Simulation summary

## Nb₁₄MoRh (P4/mmm)
LAK results
N(E) within ~0.4 eV of EF: 1.013 states/eV per atom

## Pd₅Sn (R32)
DFT (r2SCAN) results
average volume per atom: 15.6 A^3/atom

## spinel CdIn2O4 (Fd-3m), Mg substituting for In, 25% Mg
DFT-LDA results
net magnetic moment of the simulation cell (spin only): 1 μB
maximum spin magnetic moment on a single atom: 0.109 μB

## Ca₄AuZn (P4/mmm)
MACE-MPA-0 (machine-learned potential) results
average volume per atom: 30.3 A^3/atom

## Sb4O2S2TeSe (Cm)
r2SCAN+D3(BJ) results
remark: doubtful
hole effective mass (harmonic mean over directions): 0.497 mₑ

## HfZr₂AlC (Cmc2₁)
r2SCAN+SOC results
N(E) within ~0.4 eV of EF: 0.599 states/eV per atom

## Y₂ScTe₂ (P4/mbm), Hf(Y), 1 out of 12
DFT-LDA results
N(E) within ~0.4 eV of EF: 0.977 states/eV per atom

## W₅Ag (Cmmm)
WC results
N(E) within ~0.2 eV of EF: 0.886 states/eV per atom

## Sr₄AsP₃F₄ (Cm)
PET-MAD-S 1.6 (machine-learned potential) results
bulk modulus B0: 58 GPa

## SnI₂ (C2/m), Te(I) (site 2 of 3), 1 out of 18
optB88-vdW results
remark: doubtful: the moment doesn't fit the electron count, so bands are partly filled on this k-mesh
net magnetic moment of the simulation cell (spin only): 0.750 μB
maximum spin magnetic moment on a single atom: 0.338 μB

## CaNi2In2 (P-1)
DFT (r2SCAN) results
computed energy gap: 0.00 eV

## NbMo₂ReS₈ (Pmm2)
r2SCAN+D3(BJ) results
N(E) within ~0.4 eV of EF: 0.361 states/eV per atom

## Y8CTe3S3 (R-3m), P substituting for S, 1 in 6
DFT (r2SCAN) results
lattice constant a: 8.000 Å
c lattice constant: 21.02 Å
⟨d⟩ from the doped site to its 6 NNs: 2.743 Å
per-atom volume change ΔV/V0: 0.568 %

## CaCu₂Zn₃ (P6/mmm), Na(Ca), 1 out of 6
DFT (r2SCAN) results
N(E) within ~0.4 eV of EF: 0.412 states/eV per atom

## Nb₆PtGa (I4/mmm)
PET-MAD-S 1.6 (machine-learned potential) results
shear modulus (VRH average): 50.54 GPa
Young's modulus (Voigt–Reuss–Hill average): 137.9 GPa
C11: 277.2 GPa
C12: 185.3 GPa
C13: 87.04 GPa
C33: 265.7 GPa

## IrCo2 (P-6m2), (11-20) surface, 3.9 Å film
DFT (PBEsol) results
remark: not the ground state
N(E) within ~0.2 eV of EF: 1.386 states/eV per atom
spin polarization ratio near the Fermi energy: -33.74 %
maximum spin magnetic moment on a single atom: 1.929 μB

## Sr₃In₇Ga₄ (P-1), Cd(In) (5-fold site), 1 out of 14
PET-MAD-S 1.6 (machine-learned potential) results
ΔE_sub: 0.06 eV

## Ba₃Sr₄O₇ (Immm), Ca(Sr) (site 2 of 2), 1 out of 8
PET-MAD-S 1.6+D3(BJ) (machine-learned potential) results
ΔE_sub: 0.01 eV

## CsK₂AsO₄ (I-42m), (100) surface, 12.7 Å thick film
r2SCAN+D3(BJ) results
CBM depth below vacuum: 1.73 eV

## RhCu₇ (Fm-3m), Cu(Rh)×, 32-atom supercell, Rh-rich conditions
r2SCAN+SOC results
formation enthalpy: -0.05 eV

## Ti₃Nb₂Al₂C₃ (R-3m), Nb(Al)×, 40-atom supercell, referenced to the pure elements
DFT (PBEsol) results
formation enthalpy: 1.71 eV

## AlHfNbO₆ (P4₂nm), (100) surface, 9.3 Å thick film
DFT (r2SCAN) results
ionization energy: 7.92 eV

## BaVNiAs₂ (I-4m2), (100) surface, 7.9 Å thick film
DFT (PBEsol) results
γ_surf: 1.11 J/m2

## Pd₃AuSb₈ (R-3)
mBEEF results
N(E) within ~0.4 eV of EF: 0.345 states/eV per atom

## MgO2 (Pa-3), Au substituting for Mg, 1 in 16
DFT (r2SCAN) results
net magnetic moment of the simulation cell (spin only): 1 μB
maximum spin magnetic moment on a single atom: 0.479 μB

## hexagonal Ga2S3 (P61), Rh substituting for Ga (site 2 of 2), 1 in 12
WC results
remark: doubtful: it includes the strain energy of another functional's geometry
ΔE_sub: 1.50 eV

## Rh₃Ni₄, (001) surface slab, slab thickness ca. 12 Å, Miller indices {100} in the underlying cubic lattice, Co substitution at the outermost Rh positions
hybrid DFT (HSE06) results
net magnetization: 1.27 μB per atom

## SrBiO₃ (R-3), (11-20) surface, 9.1 Å thick film
DFT (PBEsol) results
ionization energy: 5.31 eV

## InAlBSb3 (Cm), (010) surface, 6.2 Å film
SevenNet-l3i5 (machine-learned potential) results
γ_surf: 0.36 J/m2

## Ti₃Co₂Ga₃ (P-62m)
DFT (r2SCAN) results
lattice constant a: 6.639 Å
c lattice constant: 2.967 Å
ρ: 6.902 g/cm³
average nearest-neighbor distance: 2.527 Å
minimum distance between any two atoms: 2.481 Å

## Nb₄ZnC₂P (P-6m2)
DFT (r2SCAN) results
N(E) within ~0.4 eV of EF: 0.315 states/eV per atom

## Zr₆ZnSb₂ (P-62m), (10-10) surface, 13.2 Å thick film
DFT (PBEsol) results
WF: 3.76 eV